With PET-OMat-S (machine-learned potential), we obtain for monoclinic HfZrS₄ (space group #7) an energy of formation of -1.4 eV per atom.
With DFT (PBEsol), we obtain for orthorhombic Ga₃Sc₂Sb₅ (space group #44) a hole mass (harmonic mean over directions) of 0.901 m_e.
With DFT (PBEsol), we obtain for L12-ordered Cu₃Ag (under biaxial strain of -2% in the (001) plane) (remark: without LO-TO splitting) a top optical phonon of 245 cm⁻¹.
With vdW-DF2, we obtain for rhombohedral TiNbCSi (space group #160) (remark: doubtful: it includes the strain energy of another functional's geometry) an energy of formation of -0.4 eV per atom.
Calculations on alpha-stannous oxide (space group #129) with DFT-LDA (remark: doubtful: it includes the strain energy of another functional's geometry) yield an energy relative to the Cmce structure of -143.3 meV/atom.
Calculations on orthorhombic CoFe₂Ni (space group #25) with r2SCAN meta-GGA yield a density of states within about 0.2 eV of the Fermi level of 0.821 states/eV per atom, a spin polarisation near the Fermi level of -67.60 % and a largest spin moment on one atom of 2.862 μB.
Calculations on ilmenite-type MnNiO₃ (space group #148) (under biaxial strain of +0.8% in the (0001) plane) with PBE+rVV10L+U yield a largest spin moment on one atom of 3.012 μB. In the lab, unstrained MnNiO3 (R-3) shows an ordered moment of 2.2 μB (for Mn, neutron diffraction).
With DFT (PBE), we obtain for rhombohedral scandium orthoaluminate (space group #155) (remark: doubtful) a hole mass (harmonic mean over directions) of 1.775 m_e.
Calculations on MgSn2O5 (space group Cmcm) with DFT (PBE) yield a volume of 14 Å³ per atom.
Calculations on trigonal Mo₂S₃Te (space group #156) (+1.5% strain applied along the [0001] axis) with PET-OMat-S+D3(BJ) (machine-learned potential) (remark: without LO-TO splitting) yield a top optical phonon of 449 cm⁻¹.
With DFT (PBEsol), we obtain for Cd5STe4 (space group R3m) a lattice constant a of 4.501 Å, a lattice constant c of 55.09 Å, a density of 5.693 g/cm³ and a mean distance to the nearest neighbour of 2.723 Å.
Calculations on MgCd3S2Se2 (space group Cm) with DFT-LDA yield a calculated smallest direct gap of 1.199 eV.
With rev-vdW-DF2, we obtain for monoclinic Na₃BN₂ (space group #14) a calculated smallest direct gap of 1.843 eV.
With SCAN, we obtain for cubic Y₃PbC (space group #221) (remark: doubtful: it includes the strain energy of another functional's geometry) an energy of formation of -0.8 eV per atom.
With GLLB-SC, we obtain for BeTe (space group F-43m) a hole mass (harmonic mean over directions) of 0.300 m_e.
With BLYP+U, we obtain for perovskite RbMnF3 (space group Pm-3m) a largest spin moment on one atom of 4.627 μB.